Simulation summary

| compound | space group | system | functional | remark | result |
|---|---|---|---|---|---|
| Sn3PtS7Se | Cm, No. 8 | N replacing S (NS) (site 4 of 5), 1/14 substitution | r2SCAN | - | total magnetization of the cell 1 Bohr magnetons; maximum local spin moment 0.706 Bohr magnetons |
| Ba3Sr3Mg3ZnHg2N3 | Pmmm, No. 47 | - | PBEsol | - | average distance between Hg and its 8 nearest neighbours 3.479 angstrom |
| YbPdTl | P31m, No. 157 | Zr replacing Yb (ZrYb), 1/9 substitution | r2SCAN | doubtful: the average over energy may be far from the value at the Fermi level itself, and can even change the other way | density of states within about 0.4 eV of the Fermi energy 3.507 states/eV per atom |
| Pt2CuIn4 (11-20) surface | R-3m, No. 166 | slab thickness = 6.4 Å | LDA | - | calculated electronic band gap 0.00 eV |